First-principles data

Formula  Symmetry  System  Method  Result  lab value
orthorhombic ZnIn2GeN4  Fmm2, No. 42  -  mBJ  onset of the high-absorption region (α ≥ 10/μm) 3.097 eV; reflectance at 589 nm 18.28 %; index of refraction at 589 nm 2.424; k at 589 nm 0.374; index of refraction at 193 nm 2.500; k at 193 nm 0.986  -
triclinic ordered Mg0.8Zn0.2S0.2Te0.8  P1, No. 1  -  SCAN0  onset of the high-absorption region (α ≥ 10/μm) 4.667 eV; reflectance at 589 nm 15.06 %; index of refraction at 589 nm 2.268; k at 589 nm 0.000; index of refraction at 193 nm 2.950; k at 193 nm 2.207  -
Te3SeO8  Pm  -  HSE06+D3  onset of the high-absorption region (α ≥ 10/μm) 5.002 eV; reflectance at 589 nm 11.58 %; index of refraction at 589 nm 2.032; k at 589 nm 0.000; index of refraction at 193 nm 2.474; k at 193 nm 1.130  -
cubic LiHfRhPb  F-43m, No. 216  -  r2SCAN meta-GGA  onset of the high-absorption region (α ≥ 10/μm) 1.802 eV; reflectance at 589 nm 51.02 %; index of refraction at 589 nm 5.620; k at 589 nm 1.441; index of refraction at 193 nm 0.878; k at 193 nm 2.766  -
SrSnH6  R-3  -  r2SCAN meta-GGA  onset of the high-absorption region (α ≥ 10/μm) 3.398 eV; reflectance at 589 nm 16.62 %; index of refraction at 589 nm 2.377; k at 589 nm 0.000; index of refraction at 193 nm 2.019; k at 193 nm 1.899  -
triclinic AgGaP2Se5S  P1, No. 1  -  rev-vdW-DF2  onset of the high-absorption region (α ≥ 10/μm) 1.802 eV; reflectance at 589 nm 38.42 %; index of refraction at 589 nm 3.941; k at 589 nm 1.088; index of refraction at 193 nm 2.063; k at 193 nm 2.497  -
rhombohedral NiCdF6  R-3, No. 148  Zn at the Cd position (Zn_{Cd}), 1 in every 4 substituted  r2SCAN meta-GGA  onset of the high-absorption region (α ≥ 10/μm) 2.232 eV; index of refraction at 193 nm 0.654; k at 193 nm 0.605  -
triclinic ordered ZrMo1.5W0.5O8  P1, No. 1  -  r2SCAN meta-GGA  onset of the high-absorption region (α ≥ 10/μm) 3.750 eV; reflectance at 589 nm 16.87 %; index of refraction at 589 nm 2.394; k at 589 nm 0.000; index of refraction at 193 nm 2.085; k at 193 nm 1.279  -
orthorhombic ZnSe  C222, No. 21  -  HSE12  onset of the high-absorption region (α ≥ 10/μm) 3.797 eV; reflectance at 589 nm 24.42 %; index of refraction at 589 nm 2.954; k at 589 nm 0.013; index of refraction at 193 nm 2.601; k at 193 nm 2.331  ZnSe (F-43m): refractive index = 2.4 (mean value)
Ag4B4TeSSe6  P1  -  TPSS  onset of the high-absorption region (α ≥ 10/μm) 2.439 eV; reflectance at 589 nm 32.60 %; index of refraction at 589 nm 3.659; k at 589 nm 0.093; index of refraction at 193 nm 2.041; k at 193 nm 1.967  -
tetragonal Rb10CuAuO4Te2  I4/mmm, No. 139  -  DFT (PBEsol)  onset of the high-absorption region (α ≥ 10/μm) 2.680 eV; reflectance at 589 nm 14.43 %; index of refraction at 589 nm 2.224; k at 589 nm 0.042; index of refraction at 193 nm 1.130; k at 193 nm 1.083  -
orthorhombic Ca2MgTe2S  Immm, No. 71  -  HSE06 hybrid DFT  onset of the high-absorption region (α ≥ 10/μm) 3.855 eV; reflectance at 589 nm 18.67 %; index of refraction at 589 nm 2.522; k at 589 nm 0.000; index of refraction at 193 nm 2.213; k at 193 nm 2.275  -